First-principles data

gas-phase protolysis Cu(P(CH3)3)Cp + HCOOH → Cu(P(CH3)3)(HCOO) + CpH | r²SCAN-D4//ωB97X-D3(BJ) (remark: the same calculation in ωB97M-V missed its lab check on transition metals' reaction enthalpies) | reaction enthalpy at 298 K: 11.1 kJ/mol